DFT results

vdW-DF-C09 predicts that Zr3TaSi4Te4 (space group I4mm) (remark: doubtful: it includes the strain energy of another functional's geometry) has an E_mix (ref. TaSiTe and ZrSiTe, both P4/nmm) of 8.963 meV/atom.